r2SCAN+rVV10 run on Y6WBi2 in P-62m finished: sizes of spin moments (with spin-orbit coupling, W) = 0.44 μB, net spin moment (with spin-orbit coupling) = 0.70 μB per formula unit